Simulation summary

- CaNiGe2Si (I4mm): DFT-r2SCAN mean Bader charge (Ca) 1.40 e, mean Bader charge (Ni) -0.57 e, mean Bader charge (Ge) -0.27 e, mean Bader charge (Si) -0.30 e